formula & space group & case & theory & density of states within about 0.2 eV of the Fermi level [states/eV per atom] \\
\hline
Nb$_8$Mn intermetallic & I4/mmm & (100)-oriented surface, 14.5-Å-thick slab & r²SCAN & 0.998 \\